- rhombohedral ordered InP0.4Sb0.6 (R3m, No. 160): GGA-PBEsol formation energy -0.08 eV/atom
- orthorhombic ScBN2 (Pmm2, No. 25): LAK (remark: doubtful: it includes the strain energy of another functional's geometry) formation energy -0.77 eV/atom